{"compound": "SnWO4", "space_group": "Pnna", "system": "(010) surface, ending in half a plane of Sn over O", "method": "r²SCAN", "tensile surface stress averaged over directions [N/m]": 0.0}
{"compound": "orthorhombic Cu2MnGeS4 (120) surface", "system": "top layer CuS, then MnS and S", "method": "r²SCAN", "tensile surface stress averaged over directions [N/m]": -0.1}